Within HSE06 with spin–orbit coupling, conduction electrons in yttrium silver gold oxide (Y$_{2}$AgAuO$_{4}$) (#187) is found to have a thermopower at 300 K for a doping level of 1e+18 cm⁻³ of -486 μV/K, a thermopower at 300 K for a doping level of 1e+19 cm⁻³ of -292 μV/K, a thermopower at 300 K for a doping level of 1e+20 cm⁻³ of -127 μV/K and a thermopower at 300 K for a doping level of 1e+21 cm⁻³ of -51 μV/K.
Within r2SCAN with spin–orbit coupling, p-type transport in O4 Se1 Si1 Y2 (#57) is found to have a maximum power factor per unit relaxation time (PF/τ) at 300 K of 30 ×10¹⁰ W/(m K² s), a maximum power factor per unit relaxation time (PF/τ) at 600 K of 48 ×10¹⁰ W/(m K² s) and a maximum power factor per unit relaxation time (PF/τ) at 900 K of 59 ×10¹⁰ W/(m K² s).
lithium arsenide (#194) was studied in r2SCAN with spin–orbit coupling (remark: The undoped crystal's own electrons and holes change the coefficient by 10 μV/K or more up to 10¹⁸ per cm³ at 900 K, and the second set's often at heavier doping and lower temperature too. Those values hang on the gap, and on giving electrons and holes the same relaxation time. r2SCAN usually makes a gap too narrow. HSE06 gives these bands a gap of 1.08 eV), where its ratio of a-axis electrical conductivity to relaxation time at 600 K without doping equals 0.00041 ×10¹⁸ per Ω m s, its ratio of a-axis electrical conductivity to relaxation time at 900 K without doping equals 0.018 ×10¹⁸ per Ω m s, its relaxation-time-normalized electrical conductivity of the undoped crystal parallel to the c axis at 600 K equals 0.00043 ×10¹⁸ per Ω m s and its relaxation-time-normalized electrical conductivity of the undoped crystal parallel to the c axis at 900 K equals 0.019 ×10¹⁸ per Ω m s.
AgSiBO4 (I-4) was studied in r2SCAN (remark: signs depend on the cell's orientation), where its electrooptic constant r$_{51}$ equals 0.63 pm/V, its electrooptic constant r$_{13}$ equals 0.49 pm/V, its electrooptic constant r$_{63}$ equals 0.18 pm/V and its electrooptic constant r$_{41}$ equals 0.18 pm/V.
Within HSE06, O8 P2 Sr1 V1 (#12) is found to have a high-frequency dielectric constant ε$_{∞}$ of 3.29, an optical index n of 1.81, a birefringence of 0.146, a below-gap reflectance of 0.084 and an α$_{el}$ of 15.7 Å³ per formula unit.
As3 In5 Se3 (#25) was studied in r2SCAN+rVV10, where its enthalpy of formation equals -0.49 eV per atom.
the Ba-Ir-In compound BaIrIn$_{2}$ (#63) was studied in PBEsol with spin–orbit coupling, where its superconducting gap Δ equals 0.041 meV, its London magnetic penetration depth equals 75 nm, its coherence length equals 1600 nm, its renormalized Sommerfeld coefficient γ$_{0}$(1 + λ$_{ep}$) equals 6.5 mJ/(K² mol of formula units), its N(E$_{F}$) for both spins equals 0.48 per eV per atom and its plasma frequency equals 3.2 eV.
YAuGeS3 (Pnma) was studied in r2SCAN, where its calculated direct gap E$_{g}$^dir equals 0.37 eV and its calculated energy gap including spin-orbit interaction equals 0.33 eV.